We ran rev-vdW-DF2 on the band of the Hf-N stretch of N bonded to two C and Hf (mixed with the rock of NH2 bonded to Hf and Si; the lower in wavenumber of 2 such; one mode per cell) at the reacting site after the step N-H* + Hf(NEtMe)4 → N-Hf(NEtMe)3* + HNEtMe on low-cristobalite SiO₂(101) (NH₂ coverage: 4.9 nm⁻²) (cell area 1.6 nm²) (remark: such values missed their lab check in r2SCAN+rVV10; one of several forms of this termination; the product may have lower forms; less sure, as it couples to atoms that were held) and found that its harmonic wavenumber is 511 cm-1.